Simulation summary

Compound; Symmetry; Case; Method; Remark; Result
NbSi2; P6222; free-standing 0.44 nm thick (0001) film, 2 atomic layers, 300 K, current along [10-10]; PBEsol + non-self-consistent spin-orbit coupling on rescaled r2SCAN geometries; not checked against measurements; "ballistic conductance per unit width at E − E_F = -0.2 eV 3.47 G₀/nm; ballistic conductance per unit width at E − E_F = -0.1 eV 3.84 G₀/nm; ballistic conductance per unit width at E − E_F = +0.1 eV 4.30 G₀/nm; ballistic conductance per unit width at E − E_F = +0.2 eV 3.71 G₀/nm"
cubic Ag; Fm-3m, cubic; self-supporting film (orientation (111), thickness 0.95 nm), 4 ML, T = 300 K, I ∥ [1-21]; RPBE on rescaled r2SCAN geometries; not checked against measurements; "ballistic conductance per unit width at E − E_F = -0.2 eV 10.3 G₀/nm; ballistic conductance per unit width at E − E_F = -0.1 eV 10.4 G₀/nm; ballistic conductance per unit width at E − E_F = +0.1 eV 10.8 G₀/nm; ballistic conductance per unit width at E − E_F = +0.2 eV 10.8 G₀/nm"
cubic Mo; Im-3m, cubic; self-supporting film (orientation (111), thickness 1.18 nm), 13 ML, T = 300 K, I ∥ [10-1]; PBEsol on rescaled r2SCAN geometries; not checked against measurements; "conductance per unit width in the ballistic limit 7.71 G₀/nm; Sharvin conductance per unit area 0.509 ×10¹⁵ S/m²; area-normalized ballistic conductance relative to bulk 0.412; conductivity relative to bulk at the same constant relaxation time 0.146"
CoSi2; Fm-3m; free-standing 0.61 nm thick (111) film, 6 atomic layers, both faces Si-terminated and cut 0.77 Å above the next Co layer, 300 K, current along [1-21]; PBEsol on rescaled r2SCAN geometries; not checked against measurements; "ballistic conductance per unit width at E − E_F = -0.2 eV 9.79 G₀/nm; ballistic conductance per unit width at E − E_F = -0.1 eV 9.00 G₀/nm; ballistic conductance per unit width at E − E_F = +0.1 eV 7.22 G₀/nm; ballistic conductance per unit width at E − E_F = +0.2 eV 6.19 G₀/nm"
cubic W; Im-3m, cubic; self-supporting film (orientation (110), thickness 0.67 nm), thickness: 3 atomic layers, top-side adsorbate: ordered Cl at 7 atoms/nm², temperature: 300 K, transport direction: [001]; PBEsol + non-self-consistent spin-orbit coupling on rescaled r2SCAN geometries; "not checked against measurements; the adsorbed atoms are so close that they probably repel and overlap"; "ballistic conductance per unit width at E − E_F = -0.2 eV 7.79 G₀/nm; ballistic conductance per unit width at E − E_F = -0.1 eV 7.41 G₀/nm; ballistic conductance per unit width at E − E_F = +0.1 eV 7.29 G₀/nm; ballistic conductance per unit width at E − E_F = +0.2 eV 7.69 G₀/nm"
tetragonal MoSi2; I4/mmm, tetragonal; self-supporting film (orientation (001), thickness 1.17 nm), atomic layers: 9, termination: Si on Mo (both surfaces), as-cut outer layer spacing: 1.29 Å, adsorbate: Cl (ordered, top surface), coverage: 9.7 atoms/nm², temperature: 300 K, current direction: [110]; r2SCAN; "not checked against measurements; the adsorbed atoms are so close that they probably repel and overlap"; "conductance per unit width in the ballistic limit 5.33 G₀/nm; Sharvin conductance per unit area 0.352 ×10¹⁵ S/m²; area-normalized ballistic conductance relative to bulk 3.13; conductivity relative to bulk at the same constant relaxation time 2.37; G_bal/G_bal,clean along the same crystal direction 1.54"
WC; P-6m2; free-standing 0.99 nm thick (0001) film, 7 atomic layers, both faces W-terminated, 300 K, current along [11-20]; RPBE on rescaled r2SCAN geometries; not checked against measurements; "ballistic conductance per unit width at E − E_F = -0.2 eV 6.92 G₀/nm; ballistic conductance per unit width at E − E_F = -0.1 eV 6.72 G₀/nm; ballistic conductance per unit width at E − E_F = +0.1 eV 5.69 G₀/nm; ballistic conductance per unit width at E − E_F = +0.2 eV 5.00 G₀/nm"
cubic TiN; Fm-3m, cubic; self-supporting film (orientation (100), thickness 0.42 nm), 2 ML, T = 300 K, I ∥ [011]; r2SCAN; not checked against measurements; "conductance per unit width in the ballistic limit 7.76 G₀/nm; Sharvin conductance per unit area 1.42 ×10¹⁵ S/m²; area-normalized ballistic conductance relative to bulk 1.13; conductivity relative to bulk at the same constant relaxation time 0.963"
hexagonal MoP; P-6m2, hexagonal; self-supporting film (orientation (11-20), thickness 0.49 nm), 3 ML, T = 300 K, I ∥ [0001]; PBEsol + non-self-consistent spin-orbit coupling on rescaled r2SCAN geometries; not checked against measurements; "ballistic conductance per unit width at E − E_F = -0.2 eV 2.32 G₀/nm; ballistic conductance per unit width at E − E_F = -0.1 eV 1.58 G₀/nm; ballistic conductance per unit width at E − E_F = +0.1 eV 2.40 G₀/nm; ballistic conductance per unit width at E − E_F = +0.2 eV 2.62 G₀/nm"
cubic Cu; Fm-3m, cubic; self-supporting film (orientation (111), thickness 1.86 nm), thickness: 9 atomic layers, top-side adsorbate: ordered N at 9 atoms/nm², temperature: 300 K, transport direction: [10-1]; r2SCAN; "not checked against measurements; the adsorbed layer is unstable against desorbing as molecules"; "ballistic conductance per unit width at E − E_F = -0.2 eV 18.7 G₀/nm; ballistic conductance per unit width at E − E_F = -0.1 eV 18.8 G₀/nm; ballistic conductance per unit width at E − E_F = +0.1 eV 18.9 G₀/nm; ballistic conductance per unit width at E − E_F = +0.2 eV 18.5 G₀/nm"
cubic RuAl; Pm-3m, cubic; self-supporting film (orientation (110), thickness 0.63 nm), thickness: 3 atomic layers, top-side adsorbate: ordered F at 7.9 atoms/nm², temperature: 300 K, transport direction: [001]; PBEsol on rescaled r2SCAN geometries; not checked against measurements; "conductance per unit width in the ballistic limit 8.02 G₀/nm; Sharvin conductance per unit area 0.984 ×10¹⁵ S/m²; area-normalized ballistic conductance relative to bulk 0.769; conductivity relative to bulk at the same constant relaxation time 0.553; G_bal/G_bal,clean along the same crystal direction 0.908"
cubic RhAl; Pm-3m, cubic; self-supporting film (orientation (110), thickness 1.05 nm), thickness: 5 atomic layers, top-side adsorbate: ordered H at 8 atoms/nm², temperature: 300 K, transport direction: [1-10]; r2SCAN; not checked against measurements; "conductance per unit width in the ballistic limit 5.29 G₀/nm; Sharvin conductance per unit area 0.389 ×10¹⁵ S/m²; area-normalized ballistic conductance relative to bulk 0.946; conductivity relative to bulk at the same constant relaxation time 0.747; G_bal/G_bal,clean along the same crystal direction 1.00"
cubic CoSi; P2_13, cubic; self-supporting film (orientation (100), thickness 1.1 nm), at 300 K, transport along the better-conducting in-plane <100> axis, 20 atomic layers thick, two Co/Si surfaces each cut 0.87 Å above the adjacent Co/Si layer; r2SCAN; "not checked against measurements; magnetic here, unlike the bulk, perhaps spuriously; functionals differ widely on its moments"; "ballistic conductance per unit width at E − E_F = -0.2 eV 3.82 G₀/nm; ballistic conductance per unit width at E − E_F = -0.1 eV 3.48 G₀/nm; ballistic conductance per unit width at E − E_F = +0.1 eV 4.44 G₀/nm; ballistic conductance per unit width at E − E_F = +0.2 eV 3.41 G₀/nm"
hexagonal Pd2Si; P-62m, hexagonal; self-supporting film (orientation (10-10), thickness 0.56 nm), 7 atomic planes, Pd termination top and bottom, bulk-truncated d_12(Pd–Si) = 0.34 Å, 300 K, I ∥ [1-210]; r2SCAN; not checked against measurements; "ballistic conductance per unit width at E − E_F = -0.2 eV 3.51 G₀/nm; ballistic conductance per unit width at E − E_F = -0.1 eV 3.04 G₀/nm; ballistic conductance per unit width at E − E_F = +0.1 eV 2.11 G₀/nm; ballistic conductance per unit width at E − E_F = +0.2 eV 2.07 G₀/nm"
cubic Ir; Fm-3m, cubic; self-supporting film (orientation (110), thickness 3 nm), 22 ML, T = 300 K, I ∥ [001]; r2SCAN; not checked against measurements; "conductance per unit width in the ballistic limit 48.6 G₀/nm; Sharvin conductance per unit area 1.26 ×10¹⁵ S/m²; area-normalized ballistic conductance relative to bulk 0.621; conductivity relative to bulk at the same constant relaxation time 0.387"
cubic Mo3Al; Pm-3n, cubic; self-supporting film (orientation (100), thickness 0.43 nm), 3-atomic-layer slab, Al/Mo termination on both surfaces, T = 300 K, transport along the higher-conductivity in-plane <100> direction; PBEsol + non-self-consistent spin-orbit coupling on rescaled r2SCAN geometries; "not checked against measurements; functionals differ widely on its moments"; "ballistic conductance per unit width at E − E_F = -0.2 eV 5.68 G₀/nm; ballistic conductance per unit width at E − E_F = -0.1 eV 4.58 G₀/nm; ballistic conductance per unit width at E − E_F = +0.1 eV 4.91 G₀/nm; ballistic conductance per unit width at E − E_F = +0.2 eV 4.01 G₀/nm"
cubic NiAl; Pm-3m, cubic; self-supporting film (orientation (110), thickness 0.61 nm), thickness: 3 atomic layers, top-side adsorbate: ordered H at 8.6 atoms/nm², temperature: 300 K, transport direction: [1-10]; r2SCAN; not checked against measurements; "conductance per unit width in the ballistic limit 5.54 G₀/nm; Sharvin conductance per unit area 0.707 ×10¹⁵ S/m²; area-normalized ballistic conductance relative to bulk 0.688; conductivity relative to bulk at the same constant relaxation time 0.541; G_bal/G_bal,clean along the same crystal direction 0.830"
cubic IrAl; Pm-3m, cubic; self-supporting film (orientation (100), thickness 3.14 nm), 21 atomic layers, Al-terminated on both sides, T = 300 K, transport along [011]; PBEsol on rescaled r2SCAN geometries; not checked against measurements; "conductance per unit width in the ballistic limit 15.1 G₀/nm; Sharvin conductance per unit area 0.373 ×10¹⁵ S/m²; area-normalized ballistic conductance relative to bulk 1.16; conductivity relative to bulk at the same constant relaxation time 0.961; percentage of ballistic conductance carried by majority-spin electrons 55 %"
hexagonal TaN; P-6m2, hexagonal; self-supporting film (orientation (10-10), thickness 0.76 nm), [1-210] transport at 300 K, 6 atomic planes, top and bottom surfaces differ, upper one terminated by Ta; PBEsol on rescaled r2SCAN geometries; not checked against measurements; "conductance per unit width in the ballistic limit 6.27 G₀/nm; Sharvin conductance per unit area 0.640 ×10¹⁵ S/m²; area-normalized ballistic conductance relative to bulk 13.8; conductivity relative to bulk at the same constant relaxation time 15.2"
orthorhombic NiSi; Pnma, orthorhombic; self-supporting film (orientation (100), thickness 0.77 nm), atomic layers: 12, termination: Si on Ni (both surfaces), as-cut outer layer spacing: 0.87 Å, adsorbate: N (ordered, top surface), coverage: 5.4 atoms/nm², temperature: 300 K, current direction: [010]; PBEsol on rescaled r2SCAN geometries; "not checked against measurements; partly reconstructed from the ideal cut"; "ballistic conductance per unit width at E − E_F = -0.2 eV 5.66 G₀/nm; ballistic conductance per unit width at E − E_F = -0.1 eV 5.24 G₀/nm; ballistic conductance per unit width at E − E_F = +0.1 eV 7.50 G₀/nm; ballistic conductance per unit width at E − E_F = +0.2 eV 7.08 G₀/nm"
tetragonal CuAl2; I4/mcm, tetragonal; self-supporting film (orientation (100), thickness 0.8 nm), ordered fluorine adsorption at 3.5 atoms/nm² on the upper face of a slab of 8 atomic planes, each side ending in Al initially 1.09 Å from the Al plane beneath, conduction along [001] at 300 K; PBEsol on rescaled r2SCAN geometries; not checked against measurements; "ballistic conductance per unit width at E − E_F = -0.2 eV 7.92 G₀/nm; ballistic conductance per unit width at E − E_F = -0.1 eV 8.06 G₀/nm; ballistic conductance per unit width at E − E_F = +0.1 eV 7.36 G₀/nm; ballistic conductance per unit width at E − E_F = +0.2 eV 7.63 G₀/nm"
cubic Al3Sc; Pm-3m, cubic; self-supporting film (orientation (110), thickness 0.72 nm), 5 atomic layers, Al-terminated on both sides, T = 300 K, transport along [1-10]; r2SCAN; not checked against measurements; "ballistic conductance per unit width at E − E_F = -0.2 eV 4.96 G₀/nm; ballistic conductance per unit width at E − E_F = -0.1 eV 6.02 G₀/nm; ballistic conductance per unit width at E − E_F = +0.1 eV 6.08 G₀/nm; ballistic conductance per unit width at E − E_F = +0.2 eV 6.02 G₀/nm"
hexagonal Ru; P6_3/mmc, hexagonal; self-supporting film (orientation (10-10), thickness 1.41 nm), 12 atomic layers thick, both Ru surface layers 0.78 Å above the subsurface layer as cut, current in the [0001] direction at 300 K; r2SCAN; "not checked against measurements; magnetic here, unlike the bulk, perhaps spuriously; functionals differ widely on its moments"; "conductance per unit width in the ballistic limit 19.6 G₀/nm; Sharvin conductance per unit area 1.08 ×10¹⁵ S/m²; area-normalized ballistic conductance relative to bulk 0.641; conductivity relative to bulk at the same constant relaxation time 0.383; percentage of ballistic conductance carried by majority-spin electrons 56 %"
cubic NiSi2; Fm-3m, cubic; self-supporting film (orientation (111), thickness 0.31 nm), 3 atomic planes, Si termination top and bottom, bulk-truncated d_12(Si–Ni) = 0.78 Å, 300 K, I ∥ [10-1]; RPBE on rescaled r2SCAN geometries; not checked against measurements; "conductance per unit width in the ballistic limit 4.29 G₀/nm; Sharvin conductance per unit area 1.05 ×10¹⁵ S/m²; area-normalized ballistic conductance relative to bulk 1.76; conductivity relative to bulk at the same constant relaxation time 1.60"
NbAs; I41md; free-standing 1.18 nm thick (001) film, 8 atomic layers, unlike faces with the top one Nb-terminated, with 8.3 Cl atoms/nm² adsorbed in an ordered layer on the top face, 300 K, current along the less conductive in-plane <100> axis; RPBE on rescaled r2SCAN geometries; not checked against measurements; "conductance per unit width in the ballistic limit 3.54 G₀/nm; Sharvin conductance per unit area 0.231 ×10¹⁵ S/m²; area-normalized ballistic conductance relative to bulk 4.32; conductivity relative to bulk at the same constant relaxation time 2.74; G_bal/G_bal,clean along the same crystal direction 0.835"
Pt; Fm-3m; free-standing 1.36 nm thick (111) film, 6 atomic layers, 300 K, current along [1-21]; RPBE on rescaled PBEsol geometries; not checked against measurements; "conductance per unit width in the ballistic limit 29.9 G₀/nm; Sharvin conductance per unit area 1.67 ×10¹⁵ S/m²; area-normalized ballistic conductance relative to bulk 0.820; conductivity relative to bulk at the same constant relaxation time 0.748"
Rh; Fm-3m; free-standing 2.29 nm thick (110) film, 17 atomic layers, 300 K, current along [001]; RPBE on rescaled r2SCAN geometries; "not checked against measurements; functionals differ widely on its moments"; "ballistic conductance per unit width at E − E_F = -0.2 eV 38.5 G₀/nm; ballistic conductance per unit width at E − E_F = -0.1 eV 41.3 G₀/nm; ballistic conductance per unit width at E − E_F = +0.1 eV 48.9 G₀/nm; ballistic conductance per unit width at E − E_F = +0.2 eV 52.1 G₀/nm"
Al; Fm-3m; free-standing 1.15 nm thick (111) film, 5 atomic layers, with 7.3 H atoms/nm² adsorbed in an ordered layer on the top face, 300 K, current along [10-1]; r2SCAN; "not checked against measurements; the adsorbed layer is unstable against desorbing as molecules"; "ballistic conductance per unit width at E − E_F = -0.2 eV 15.8 G₀/nm; ballistic conductance per unit width at E − E_F = -0.1 eV 15.7 G₀/nm; ballistic conductance per unit width at E − E_F = +0.1 eV 15.0 G₀/nm; ballistic conductance per unit width at E − E_F = +0.2 eV 14.6 G₀/nm"
orthorhombic TiSi2; Fddd, orthorhombic; self-supporting film (orientation (001), thickness 0.64 nm), axes chosen so that a < b < c, 3-atomic-layer slab, ordered chlorine overlayer on the upper surface, coverage 5.1 atoms nm⁻², 300 K, current in the [1-10] direction; r2SCAN; not checked against measurements; "conductance per unit width in the ballistic limit 4.99 G₀/nm; Sharvin conductance per unit area 0.605 ×10¹⁵ S/m²; area-normalized ballistic conductance relative to bulk 0.973; conductivity relative to bulk at the same constant relaxation time 0.456; G_bal/G_bal,clean along the same crystal direction 1.22"
tetragonal WSi2; I4/mmm, tetragonal; self-supporting film (orientation (101), thickness 1.78 nm), 18 atomic planes, Si termination top and bottom, bulk-truncated d_12(Si–W) = 0.99 Å, 300 K, I ∥ [010]; r2SCAN; not checked against measurements; "conductance per unit width in the ballistic limit 8.81 G₀/nm; Sharvin conductance per unit area 0.383 ×10¹⁵ S/m²; area-normalized ballistic conductance relative to bulk 2.97; conductivity relative to bulk at the same constant relaxation time 1.64"
cubic RuSi; Pm-3m, cubic; self-supporting film (orientation (111), thickness 0.76 nm), 9 atomic layers, Si-terminated on both sides, T = 300 K, transport along [10-1]; RPBE on rescaled r2SCAN geometries; not checked against measurements; "ballistic conductance per unit width at E − E_F = -0.2 eV 7.41 G₀/nm; ballistic conductance per unit width at E − E_F = -0.1 eV 7.43 G₀/nm; ballistic conductance per unit width at E − E_F = +0.1 eV 5.40 G₀/nm; ballistic conductance per unit width at E − E_F = +0.2 eV 3.69 G₀/nm"
cubic RhSi; P2_13, cubic; self-supporting film (orientation (111), thickness 0.54 nm), 8-atomic-layer slab, asymmetrically terminated, top ending in Rh and truncated 0.81 Å above the next Si layer, 300 K, J ∥ [10-1]; r2SCAN; not checked against measurements; "ballistic conductance per unit width at E − E_F = -0.2 eV 1.65 G₀/nm; ballistic conductance per unit width at E − E_F = -0.1 eV 2.39 G₀/nm; ballistic conductance per unit width at E − E_F = +0.1 eV 2.26 G₀/nm; ballistic conductance per unit width at E − E_F = +0.2 eV 1.83 G₀/nm"